Calculated properties

Crystal	Space group	System	Functional	Remark	Result
PdPt7Sn	Imm2, #44	-	SevenNet-l3i5 (machine-learned potential)	-	GH 42.89 GPa; Young's modulus (Voigt–Reuss–Hill average) 120.6 GPa; highest Gamma-point phonon wavenumber of the calculated cell 160.4 cm^-1; ΔE_mix vs. I4/mmm Pd8Sn and I4/mmm Pt8Sn -2.357 meV/atom; νH 0.406; longitudinal sound speed in the polycrystalline material 3.862 km s⁻¹
PbCdSe2(10-10)	P63mc, #186	7.3 Å thick	GGA-PBEsol	-	surface formation energy 0.16 J m⁻²
TaVMoRu	P4mm	neutral V-on-Ru antisite, 32-atom cell, from the pure elements	PET-MAD-S 1.6 (machine-learned potential)	-	E_f 0.67 eV
YGa2Sb	P4/mmm, #123	substitutional Bi on the Sb site, 1 in every 8 substituted	HSE	-	substitution energy E_sub 0.37 eV
YScZn6	P4/mmm	neutral Zn vacancy (next to 2 Sc, 4 Y and 8 Zn), 32-atom cell	optPBE-vdW	-	density of electronic states g(E) within roughly 0.4 eV on either side of the Fermi level 0.341 states/eV per atom
LaTi2Rh2	I4/mmm	-	r2SCAN+D3(BJ)-ATM+SOC	-	V/N 19.7 Å^3/atom
Hf2Ni2Sn	P42/mnm, #136	-	HSE03	-	calculated band gap Eg 0.00 eV
Rb2ZnAsH	P21/m, #11	-	GGA-PBEsol	-	calculated band gap Eg 1.55 eV
PtAgBi2	P-3m1, #164	substitutional Sb on the Bi site, 1 in every 18 substituted	r²SCAN	-	cell length a 4.441 Å; unit cell dimension c 5.726 Å; average of the 6 shortest interatomic distances from the doping site 2.851 Å; change in average atomic volume -0.463 %
Sn2AsTe	P-3m1	neutral Sn vacancy (next to 6 Te), 36-atom cell	r2SCAN+SOC	-	density of electronic states g(E) within roughly 0.4 eV on either side of the Fermi level 0.426 states/eV per atom
TiRhCoZn(110)	F-43m, #216	10.4 Å thick	HISS	-	density of electronic states g(E) within roughly 0.2 eV on either side of the Fermi level 0.287 states/eV per atom
Nb8Au(101)	I4/mmm, #139	12.7 Å thick	HSE	doubtful: it includes the strain energy of another functional's geometry	surface formation energy 2.52 J m⁻²
Y5Sn3	P63/mcm	As substituting for Sn, 1 in 12	DFT-LDA	-	density of electronic states g(E) within roughly 0.4 eV on either side of the Fermi level 0.725 states/eV per atom
Ga2Al4As3Sb3	Pm, #6	neutral vacancy on the Al sublattice (site 3 of 4), 24-atom supercell	r²SCAN	-	average outward movement of the atoms coordinating the defect site -0.267 Å; maximum host-atom displacement 0.289 Å
SrNiCuSi	P-6m2, #187	-	PET-OMat-S (machine-learned potential)	-	GH 32.28 GPa; Young's modulus (Voigt–Reuss–Hill average) 84.01 GPa; elastic stiffness c11 168.9 GPa; elastic stiffness c12 60.79 GPa; elastic stiffness c13 26.64 GPa; elastic stiffness c33 100.6 GPa
FePt2Ni6(100)	C2/m, #12	7.7 Å thick	GGA-PBEsol	-	density of electronic states g(E) within roughly 0.2 eV on either side of the Fermi level 1.371 states/eV per atom; spin polarisation of the electronic states near the Fermi level -66.79 %; highest spin magnetic moment among all atomic sites 2.837 μB